DFT results

Within r²SCAN, TiMo6 (R-3m) is found to have a ρ_ab (phonon-limited, 300 K) of 6.337 μΩ cm, a 300 K lattice-scattering resistivity along c of 8.148 μΩ cm, an electron-phonon coupling parameter of 0.246 and an electronic mean free path ℓ at 300 K of 15.33 nm. Within GGA-PBEsol, Hf2SnNbO8 (Cmm2) is found to have a compression modulus of 183 GPa.